Calculated properties

## InGaZnO4 in the amorphous phase, In atom (neighbours O at 2.15, 2.17, 2.23 and 2.25 Å; nearest metal Ga at 2.96 Å; 3.87 Å from the defect) with the most spin in its sphere at an O vacancy holding one H (charge 0; as H on metal; the missing O was bonded to 2 In and 1 Ga; nearest metals Ga at 2.1 Å, Ga at 2.3 Å, In at 2.5 Å, In at 2.7 Å and In at 3.4 Å)
r2SCAN results
remark: not checked against measurements; a learned potential made the glass; it may ionize in a larger cell; this method's Ga and In couplings were 30 to 70% too small in two measured radicals; the isotropic part lacks core polarization; this form is never the stable one in HSE06
isotropic ¹¹⁵In HFCC: 6598 MHz
smallest-magnitude eigenvalue of the In-115 hyperfine matrix: 6547 MHz
intermediate-magnitude principal value of the ¹¹⁵In hyperfine tensor: 6549 MHz
principal hyperfine parameter Aii of ¹¹⁵In (largest in magnitude): 6697 MHz